Calculated properties

- cotunnite-type calcium fluoride: r2SCAN+rVV10 density 3.58 g/cm³, decomposition energy (negative if stable) 24 meV per atom, E_coh 5.59 eV per atom [experiment: CaF2 (CaF2 type, Fm-3m): density 3.18 g/cm³; CaF2 (Fm-3m): cohesive energy 5.36 eV per atom (heats of formation)]
- monoclinic LaOBr₂ (space group C2/m): r2SCAN+rVV10 density 5.41 g/cm³, decomposition energy (negative if stable) 27 meV per atom, E_coh 4.98 eV per atom
- tetragonal KCu₂S₂ (space group P4₂/m): r2SCAN+rVV10 smallest principal plasma frequency ħω_p 0.35 eV, solar absorptance of a flat surface 72 %, plasmonic quality factor −ε1/ε2 at 1064 nm 1.19, optical reflectivity at a wavelength of 1064 nm 43 %, daylight transmittance at a film thickness of 10 nm 88 %, polarised reflectance contrast ΔR at 1064 nm 76 points
- tetragonal potassium tetrahydroborate: HSE06 hybrid DFT calculated electronic band gap 7.40 eV